{"formula": "LaRu3B2", "sg": "P6/mmm", "case": "r2SCAN lattice parameters and atomic positions", "xc": "LAK + Boltzmann transport with a constant mean free path", "remark": "the same calculation in r2SCAN missed its lab check", "Hall carrier concentration nH at 295 K (from the magnitude of the mean RH) [×10²² cm⁻³]": 8.76, "μH(295 K) per nm of mean free path [cm²/Vs]": 0.668}